Calculations on the neutral Ni self-interstitial in NiCdF6 [#148] (periodic cell with 32 atoms) with DFT-HSE06 (remark: doubtful) yield a calculated widest gap near the Fermi level of 0.940 eV.
With DFT-HSE06, we obtain for SrPdTe [#194] a calculated widest gap near the Fermi level of 0.466 eV and a calculated gap between filled and empty levels of 0.466 eV.
With r²SCAN+D4, we obtain for a neutral N vacancy (site 1 of 2) in Al4N3P [#36] (periodic cell with 48 atoms) a calculated widest gap near the Fermi level of 0.956 eV and a calculated gap between filled and empty levels of 0.956 eV.
Calculations on a substitutional Cl impurity at the S site (site 1 of 2) in ZrS2 [#186] (1-in-16 replacement) with PBE0 (remark: doubtful: the k-mesh, or the interpolation on it, may be too coarse) yield a calculated widest gap near the Fermi level of 1.686 eV, a net spin moment of the cell of 0.500 μB and a largest spin moment on one atom of 0.080 μB. As measured, undoped ZrS2 (C6, P-3m1) has a band gap of 1.68 eV (indirect).